Within DFT (r2SCAN), H trapped at a vacancy in Mo (space group Im-3m) (vacancies in equilibrium, under 1 bar of H2, if no compound forms) (remark: not checked against measurements) is found to have a log10 of the solubility in H atoms per host atom (100 °C) of -37.4, a log10 of the solubility in H atoms per host atom (400 °C) of -21.6 and a log10 of the solubility in H atoms per host atom (800 °C) of -14.2.

An In atom (bonded to 5 O; 1.83 Å from the defect) at an O vacancy (charge +2; the missing O was bonded to 3 In and 1 Zn; nearest metals In at 1.8 Å, Zn at 2.2 Å, In at 2.4 Å, In at 2.6 Å and Zn at 3.3 Å) in a-InGaZnO4 cooled at a rate of 270 × 10¹² K/s was studied in DFT (r2SCAN) (remark: not checked against measurements; a learned potential made the glass; includes a lasting rearrangement of the glass; without the cell's charged background, about 0.2 eV higher per unit of positive charge; with the core hole its sign may differ), where its initial-state In 1s binding-energy shift (relative to its element's mean in the defect-free film) equals 0.76 eV and its initial-state In 1s binding-energy shift (relative to the same atom without the defect) equals 0.70 eV.

Within DFT-PBEsol, polar orthorhombic (Pca21) HfO2 with Al on 6.25% of the cation sites and compensating vacancies on 1.56% of the O sites ((001) film at -1% biaxial strain, one quasi-random Hf30Al2O63 cell, single domain, axis 1 the long one and 3 along the polarization as counted from fluorite) (remark: not checked against measurements) is found to have a piezoelectric constant e33 of -0.89 C/m², a piezoelectric constant e31 of -1.07 C/m², a piezoelectric constant e32 of -1.39 C/m², a piezoelectric constant e15 of -0.15 C/m² and a piezoelectric constant e24 of 0.93 C/m².

One Ne atom in vitreous ZrO2 (at the minimum-energy site of one simulation cell, centre 2.32 Å from the closest atom of the guest-free glass, closest contact Ne···O = 2.48 Å) was studied in PBE0-D3(BJ) on r2SCAN+rVV10 geometries (remark: not checked against measurements; a learned potential made the glass), where its solution energy (from the free gas, negative if bound) equals 0.39 eV.

Within ωB97M-V/SMD//B3LYP-D4 with no outer waters, the aqueous conversion of [Ta(C4H4O6)(OH)3(H2O)] (distorted octahedral, singlet, ligand bound by 1 alcohol O and 1 carboxyl O, protonated at alcohol O and carboxyl O) to [Ta(C4H3O6)(OH)2(H2O)] (octahedral, singlet, ligand bound by 1 alcohol O and 2 carboxyl O, protonated at alcohol O) (balanced by liquid water; ligand, in any protonation state: L-tartrate) (remark: not checked against measurements) is found to have a standard Gibbs energy change at 25 °C of 34.5 kJ/mol.

aqueous [Pb(C2H6O7P2)(H2O)3] (roughly square pyramidal, singlet, ligand bound by 2 phosphoryl O, protonated at alcohol O and phosphoryl O ×2; ligand, in any protonation state: 1-hydroxyethane-1,1-diphosphonate) was studied in B3LYP-D4/C-PCM with no outer waters, where its shortest bond length from Pb to the ligand's phosphoryl O equals 2.440 Å, its longest bond length from Pb to the ligand's phosphoryl O equals 2.497 Å, its shortest bond length from Pb to water equals 2.617 Å and its longest bond length from Pb to water equals 2.726 Å.

Within HSE06+rVV10 on r2SCAN+rVV10 geometries, one Zn atom on free-standing graphene with a Stone-Wales defect (remark: the same calculation in r2SCAN+rVV10 missed its lab check) is found to have a binding energy (at its deepest site, against the free atom, positive if bound) of 0.18 eV, an energy relative to the free atom (at the transition state for passing through) of 5.93 eV, an energy relative to an adatom on the pristine sheet (at its deepest site) of -0.03 eV and an energy relative to an adatom on the pristine sheet (at the transition state for passing through) of 6.08 eV.

Within hybrid DFT (HSE06), the Sb-C pair (Sb_{Si}–C_{i}) in diamond cubic Si (space group Fd-3m) (charge 0, spin 1/2, about Cs symmetry, nucleus: Si with 1 C at 1.77 Å and 2 Si at 2.29 Å, with the most spin) is found to have a net spin on the atom (in its Voronoi cell) of 0.384 electrons, a net s spin on the atom (in its PAW sphere) of 0.016 electrons, a net p spin on the atom (in its PAW sphere) of 0.127 electrons and a net d spin on the atom (in its PAW sphere) of 0.002 electrons.

Within harmonic transition-state theory on optB88-vdW//rev-vdW-DF2, the dissociation of RhCl(CO)2* into RhCl(CO)* and CO* on the Rh(111) surface precovered with CO at 7.9 nm⁻² (simulation cell of 1.01 nm² in the surface plane) (remark: the same calculation in rev-vdW-DF2 missed its lab check on clean surfaces' barriers; any barrier to entering the layer is left out; may be too fast, as any rise to the separated fragments isn't counted) is found to have a log10 of the reaction probability per collision from the gas (300 °C, if the layer doesn't block it) of 0.0.

The H-N pair (H_{i}–N_{i}) in monoclinic HfO2 (space group P21/c) (overall spin moment 1 μB when the defect charge is +1, 0 μB when it is 0, metastable arrangement when it is 0) was studied in hybrid DFT (HSE06) (remark: one charge is never the lowest (negative U)), where its transition level above valence band (+1/0) equals 2.12 eV and its transition level below conduction band (+1/0) equals 3.60 eV.

Within PBEsol on r2SCAN geometries, Al on Hf's site in Hf (space group P63/mmc) (remark: not checked against measurements) is found to have a solution energy (against bulk Al) of -0.63 eV.

interstitial H near the interface of amorphous ZrO2 on amorphous SiO2 (0.8 Å into the amorphous SiO2 from interface 1, bonded to 1 O at charge +1, bonded to 1 Zr at charge -1) was studied in HISS (remark: one site in one model; includes a wider rearrangement of the stack; the H stays a proton, with its electrons on the stack's own atoms; not converged with the cell's size; its depth differs with its charge; the same calculation in HSE06 missed its lab check), where its effective correlation energy U (charge 0) equals -2.21 eV.